Computed values

MgCN2 (space group No. 166)
functional: PET-OMat-S (machine-learned potential)
formation energy: -0.71 eV per atom
measured: formation enthalpy = -60.3 kcal/mol (298 K)

MgRuO3 (space group P6322)
functional: HSE06 hybrid DFT
formation energy: -1.50 eV per atom

Tc2PdPtO8 (space group No. 2)
functional: SevenNet-0 (machine-learned potential)
formation energy: -1.02 eV per atom

GdNbO4 (space group No. 13)
functional: HSE06 hybrid DFT
remark: doubtful: it includes the strain energy of another functional's geometry
formation energy: -3.24 eV per atom

TaMnGe (space group P-62m)
functional: HSE06 hybrid DFT
remark: doubtful: it includes the strain energy of another functional's geometry
formation energy: -0.15 eV per atom

Ga2Al3O8 (space group No. 12)
functional: r2SCAN meta-GGA
formation energy: -2.66 eV per atom

Sc5SiS5 (space group C2/m)
functional: r²SCAN+D3(BJ)
formation energy: -2.05 eV per atom

HgAl2Te2Se2 (space group No. 1)
functional: vdW-DF3-opt1
remark: doubtful: it includes the strain energy of another functional's geometry
formation energy: -0.51 eV per atom

Co2PtNi2Al5 (space group No. 123)
functional: optB88-vdW
remark: doubtful: it includes the strain energy of another functional's geometry
formation energy: -0.67 eV per atom

Co4CuAl5 (space group No. 123)
functional: r²SCAN+rVV10
remark: doubtful: it includes the strain energy of another functional's geometry
formation energy: -0.48 eV per atom

CoB2O4 (space group C2/c)
functional: r2SCAN meta-GGA
remark: not the ground state
formation energy: -2.15 eV per atom

Sc4Ru3Co (space group No. 139)
functional: r2SCAN meta-GGA
formation energy: -0.51 eV per atom

Ta3W2Mo3 (space group No. 71)
functional: r2SCAN meta-GGA
formation energy: -0.18 eV per atom

SrCa3Zr4O12 (space group No. 111)
functional: r2SCAN meta-GGA
formation energy: -3.59 eV per atom

Nb3Mo5 (space group No. 229)
functional: DFT-LDA
remark: doubtful: it includes the strain energy of another functional's geometry
formation energy: -0.10 eV per atom

AlGa3Ge2O10 (space group No. 8)
functional: DFT (PBEsol)
formation energy: -2.04 eV per atom

Ba4HfSn2RuO12 (space group No. 166)
functional: N12
remark: doubtful: it includes the strain energy of another functional's geometry
formation energy: -2.35 eV per atom

NaLiZnSe2 (space group No. 12)
functional: r²SCAN+rVV10+SOC
remark: doubtful: it includes the strain energy of another functional's geometry
formation energy: -1.12 eV per atom

HfZr2 (space group No. 191)
functional: PET-OMAD-S (machine-learned potential)
formation energy: -0.02 eV per atom

BaAl2Po4 (space group No. 97)
functional: DFT (PBEsol)
formation energy: -0.61 eV per atom

RbKBa4Bi2O10 (space group No. 12)
functional: r2SCAN meta-GGA
formation energy: -2.05 eV per atom

Ga3Al2P2Sb3 (space group No. 8)
functional: r2SCAN meta-GGA
formation energy: -0.36 eV per atom

BaMgAu2Al2 (space group P-3m1)
functional: HSE06 hybrid DFT
remark: doubtful: it includes the strain energy of another functional's geometry
formation energy: -0.58 eV per atom

Mg3PdGa (space group No. 59)
functional: DFT (PBEsol)
formation energy: -0.38 eV per atom